DFT results

compound  case  theory  remark  change in the same atom's Si 2p binding energy on introducing the defect [eV]
Si(001)–SiO₂ interface  Si atom (bonded to 4 Si at 2.34 to 2.37 Å; 4.4 Å from the defect's centre; 2.4 Å into the Si from the interface) at P on Si's site with added H (charge 0; 3.2 Å into the Si from the interface) in a stack  r2SCAN ΔSCF on HSE06 geometries  atoms' shifts narrowly missed their lab check; one small model of the interface; the frozen core made Si's shifts 12% too large in test molecules  -0.02
SiO₂ on Si₀.₇₅Ge₀.₂₅(001) biaxially strained to the Si lattice constant  Si atom (bonded to 3 O at 1.62 to 1.65 Å and 1 Si at 2.56 Å; 1.3 Å from the defect's centre; 1.7 Å into the amorphous SiO2 from the interface) at an O vacancy (charge 0; 2.2 Å into the amorphous SiO2 from the interface) in a stack  HSE06 ΔSCF  atoms' shifts narrowly missed their lab check; one small model of the interface; the alloy is an ordered stand-in; the frozen core made Si's shifts 12% too large in test molecules  -0.53
4H-SiC with a nitrided SiO₂ dielectric on its polar faces  Si atom (bonded to 4 O at 1.59 to 1.66 Å; 2.4 Å from the defect's centre; 3.1 Å into the amorphous SiO2 from the interface at the C face (000-1) of 4H-SiC) at an O vacancy (charge +1; spin moment 1 μB; 5.4 Å into the amorphous SiO2 from the interface at the C face (000-1) of 4H-SiC) in a stack  r2SCAN ΔSCF on HSE06 geometries  atoms' shifts narrowly missed their lab check; one small model of the interface; the mean of any spin-split line; the carrier is trapped on other atoms nearby; the frozen core made Si's shifts 12% too large in test molecules  0.11
a-HfO₂ on a-SiO₂  Si atom (bonded to 4 O at 1.61 to 1.67 Å; 2.6 Å from the defect's centre; 0.2 Å into the amorphous HfO2 from the interface) at interstitial H (charge +1; 0.9 Å into the amorphous SiO2 from the interface) in a stack  r2SCAN ΔSCF on HSE06 geometries  atoms' shifts narrowly missed their lab check; one small model of the interface; the frozen core made Si's shifts 12% too large in test molecules  0.38